DFT results

clean TiN(100), bis(ethylbenzene)molybdenum adsorbed on a full inhibitor layer of ethanol (bound by EtOH → C2H5O* + ½ H2; 6.7 per nm²), simulation cell cross-section 1.78 nm²
functional: rev-vdW-DF2//r2SCAN+rVV10
remark: not checked against measurements; its electronic state is in doubt
ΔE_ads for the molecularly adsorbed state (negative = stable): -0.60 eV

pristine Ru(0001), 3-hexyne adsorbed, simulation cell cross-section 1.01 nm²
functional: optB88-vdW//r2SCAN+rVV10
remark: not checked against measurements
ΔE_ads for the molecularly adsorbed state (negative = stable): -3.04 eV

(0001) surface of wurtzite CoO bearing 5.7 bridging OH groups per square nanometre, representing cobalt native oxide, H2 adsorbed, simulation cell cross-section 1.40 nm²
functional: optB88-vdW//r2SCAN+rVV10
remark: not checked against measurements; this method nearly closes the oxide's gap
ΔE_ads for the molecularly adsorbed state (negative = stable): -0.08 eV

a-Al2O3 (7.2 OH/nm²), MoCl5 adsorbed on a full inhibitor layer of dichlorodimethylsilane (bound by SiMe2Cl2 + H* → SiC2H6Cl* + HCl; 3.6 per nm²), less one molecule per cell,, simulation cell cross-section 1.11 nm²
functional: rev-vdW-DF2//r2SCAN+rVV10
remark: not checked against measurements; one patch of a glass that a learned potential made; the slab has a lower form
ΔE_ads for the molecularly adsorbed state (negative = stable): -0.56 eV